Calculated properties

Calculations on gaseous AlCl2(Me-amd) (name: dichloro(N,N'-dimethylacetamidinato)aluminium) with CCSD(T)//ωB97X-D3(BJ) (remark: not checked against measurements; the ion is at best metastable) yield a vertical detachment energy (VDE) of the anion of 1.11 eV.

Calculations on gaseous Ru(NH2)(hfac)(CO)2 (name: amidodicarbonyl(hexafluoroacetylacetonato)ruthenium) with ωB97M-V//ωB97X-D3(BJ) (remark: not checked against measurements; spin-contaminated) yield a vertical detachment energy (VDE) of the anion of 3.31 eV.

Calculations on gaseous Cr(C6H6)(CO)2 (name: (benzene)dicarbonylchromium) with ωB97M-V//ωB97X-D3(BJ) (remark: not checked against measurements) yield a vertical detachment energy (VDE) of the anion of 1.13 eV.

With r²SCAN-D4//ωB97X-D3(BJ), we obtain for gaseous PtMe3(NH2) (name: amidotrimethylplatinum) (remark: not checked against measurements; lacks the spin-orbit correction) a vertical detachment energy (VDE) of the anion of 2.94 eV.

With CCSD(T)//ωB97X-D3(BJ), we obtain for gaseous InMe3(OMe2) (name: (dimethyl ether)trimethylindium) (remark: not checked against measurements; the ion is at best metastable) an anion vertical detachment energy (anion consists of loosely bound fragments) of 1.11 eV.

With B2GP-PLYP-D3(BJ)//ωB97X-D3(BJ), we obtain for gaseous Cu(dmae)2 (name: bis(2-dimethylaminoethoxo)copper) (remark: not checked against measurements; the double hybrid and the other functionals disagree; an electronic state is unsure) an anion VDE (rearranged anion structure) of 3.50 eV.

Calculations on gaseous SiF3(iPr-amd) (name: (N,N'-diisopropylacetamidinato)trifluorosilane) with PBE0-D3(BJ)//ωB97X-D3(BJ) (remark: not checked against measurements; the ion is at best metastable) yield a vertical detachment energy (VDE) of the anion of 1.39 eV.

Calculations on gaseous PdCpH (name: (cyclopentadienyl)hydridopalladium) with CCSD(T)//ωB97X-D3(BJ) (remark: not checked against measurements; lacks the spin-orbit correction) yield a vertical detachment energy (VDE) of the anion of 2.26 eV.

Calculations on gaseous Ga(OH)(Me-amd)2 (name: bis(N,N'-dimethylacetamidinato)(hydroxo)gallium) with ωB97M-V//ωB97X-D3(BJ) (remark: not checked against measurements; the ion is at best metastable) yield an anion VDE (rearranged anion structure) of 2.51 eV.